Simulation summary

Calculations on a neutral V_Ni center in orthorhombic TaNiGa (No. 63) with r2SCAN meta-GGA yield a vacancy-induced change in total magnetic moment of -0.48 μB.

With r2SCAN meta-GGA, we obtain for LaScSb (I4/mmm) a magnetic moment of 0.60 μ_B/atom.

Calculations on orthorhombic ordered Ta1.5Nb0.5Si (No. 42) with r2SCAN meta-GGA yield a ρ_calc of 11.91 g/cm^3, a formation energy with respect to competing phases of 14 meV atom⁻¹, an E_coh per atom of 7.22 eV atom⁻¹ and a DOS at the Fermi level of 0.49 per eV per atom.

Calculations on Sr3PI3 (I4132) with HSE06 hybrid DFT yield a theoretical Eg (direct) of 2.79 eV, a theoretical band gap with SOC of 2.77 eV, a ρ_calc of 4.06 g/cm^3 and a formation energy with respect to competing phases of -16 meV atom⁻¹.

With r2SCAN meta-GGA, we obtain for a (001)-oriented tetragonal TaPd2 surface (No. 139) a work function Φ of 5.08 eV.

With r2SCAN meta-GGA, we obtain for B9C3N8 (P-4m2) a heat of formation of -1.00 eV atom⁻¹.

With r2SCAN+rVV10, we obtain for cubic Na2LiSb (No. 216) a shear modulus of elasticity of 16 GPa and a Young's modulus E of 40 GPa.

With r2SCAN meta-GGA, we obtain for Ti5Nb3B8C4 (R-3m) a ρ_calc of 5.71 g/cm^3, a formation energy with respect to competing phases of 7 meV atom⁻¹, an E_coh per atom of 7.08 eV atom⁻¹ and a DOS at the Fermi level of 0.23 per eV per atom.

Calculations on Hf3PdSb7 (Pmm2) with r2SCAN meta-GGA yield a volume per atom of 23.9 Å3/atom.

Calculations on monoclinic NiTc2O8 (No. 12) with r2SCAN+U+rVV10 yield a magnetic moment of 0.00 μ_B/atom.

With r2SCAN meta-GGA, we obtain for orthorhombic Ge5Si (No. 36) a ρ_calc of 4.86 g/cm^3, a formation energy with respect to competing phases of 21 meV atom⁻¹ and an E_coh per atom of 3.99 eV atom⁻¹.

With r2SCAN meta-GGA, we obtain for orthorhombic LiAgAu2Ti2O6 (No. 40) a heat of formation of -2.03 eV atom⁻¹.

With r2SCAN, without spin-orbit coupling, over all directions, we obtain for monoclinic MgZn2Be3S6 (No. 7) an electron band mass of 0.57 m₀.

Calculations on tetragonal La2SbTe (No. 123) with r2SCAN+rVV10 yield a heat of formation of -1.72 eV atom⁻¹.

With r2SCAN+rVV10, we obtain for Bi10MnTe7 (C2/m) a volume per atom of 33.9 Å3/atom.

With HSE06 hybrid DFT, we obtain for orthorhombic CsLiO (No. 62) a magnetic moment of 0.00 μ_B/atom.